First-principles data

PBEsol predicts that the scandium selenide Sc2Se3 (#70) ([001] axis strained by +3%, remaining dimensions unchanged) (remark: doubtful) has a CBM effective mass of 0.39 m0. BEEF-vdW gives CuAg3Hg2Si2S8 (P1) (at 1.5 GPa) a CBM effective mass of 0.19 m0. r2SCAN+rVV10 gives InB2N3 (P63/m) (at 1 GPa) a CBM effective mass of 0.30 m0. r2SCAN+D3(BJ) gives ordered In0.5Al0.5P (#115) a CBM effective mass of 0.35 m0. GLLB-SC gives the strontium calcium tin sulfide Sr4CaSnS6 (#12) (remark: doubtful) a CBM effective mass of 0.49 m0. r2SCAN predicts that Li2SiF6 (#150) (constrained to the Li2GeF6 lattice) has a CBM effective mass of 0.65 m0. r2SCAN+D3(BJ) gives C4H6N2Te2Ge (#59) a CBM effective mass of 1.17 m0. PBEsol predicts that BaGa2B2Se7 (#155) has a CBM effective mass of 0.54 m0. HSE06 predicts that Pt2ZrTeSe5 (Cm) (remark: doubtful: it relaxed to a cell whose proportions differ from the given one's by over 8%) has a CBM effective mass of 0.52 m0. r2SCAN+rVV10 predicts that P4Se2S3 (#15) has a CBM effective mass of 0.52 m0. r2SCAN gives the scandium gallium aluminum nitride ScGa2AlN4 (#6) (+2.25% shear, axes [100] and [010]) a CBM effective mass of 0.28 m0. rVV10 predicts that C16H20S2 (#2) (remark: doubtful: the cell isn't fully relaxed) has a CBM effective mass of 2.78 m0. PBEsol predicts that the lithium strontium gold oxide LiSr2AuO4 (#123) (-2% (001) biaxial strain) has a CBM effective mass of 0.33 m0. rev-vdW-DF2 gives GaSbSe (Cm) (at 2 GPa) a CBM effective mass of 0.55 m0. r2SCAN gives B7N3P3As (#44) a CBM effective mass of 0.30 m0. rev-vdW-DF2 predicts that Sn3ZrS3Se5 (#156) has a CBM effective mass of 0.47 m0. r2SCAN gives ordered Si0.5Sn0.5 (#82) (remark: doubtful) a CBM effective mass of 0.26 m0. HSE06 gives Cs2Mg2KTlTe4 (Cm) a CBM effective mass of 0.42 m0. PBEsol predicts that Mg2CuGaSe4 (Aem2) has a CBM effective mass of 0.12 m0. rev-vdW-DF2 gives As (#166) a CBM effective mass of 0.36 m0. WC predicts that the lanthanum aluminum lutetium oxide La2AlLuO6 (#6) (+1% [001] uniaxial strain) has a CBM effective mass of 0.54 m0. TASK gives C2H6Zn (P21/c) a CBM effective mass of 1.19 m0. PBEsol gives the sodium scandium sulfide NaScS2 (#194) a CBM effective mass of 0.67 m0. TASK predicts that SrPb3Po4 (#221) has a CBM effective mass of 0.13 m0. HSE06+D3(BJ) gives C24H16F4I2N2 (#2) (+2.4% [010] uniaxial strain) (remark: doubtful) a CBM effective mass of 5.49 m0. rVV10 gives C22H32O4 (P-1) a CBM effective mass of 1.03 m0. r2SCAN+D3(BJ) gives RhTeCl (#12) (+3.6% shear, axes [001] and [010]) a CBM effective mass of 0.46 m0. AM05 gives the zirconium titanium palladium silicide ZrTiPd2Si2 (#160) ((11-20) in-plane biaxial strain of +2.4%, no out-of-plane cell relaxation) (remark: doubtful) a CBM effective mass of 0.99 m0. N12 predicts that K2SrMnV2O8 (#164) has a CBM effective mass of 1.90 m0. HSE06+D3 predicts that C18H12N4 (#2) has a CBM effective mass of 1.67 m0. r2SCAN+D3(BJ) gives CuHS (#39) a CBM effective mass of 0.25 m0. HSE06+D3 predicts that the tungsten molybdenum selenide WMo2Se6 (#187) has a CBM effective mass of 0.53 m0.